* CaFe2O4-type strontium scandate, strontium-on-scandium antisite defect, 4c site (0.07, 0.25, 0.39), most favorable growth conditions for this defect: r2SCAN with HSE06 band edges (remark: further charges may be stable) E$_{form}$ (E$_F$ at midgap) 0.44 eV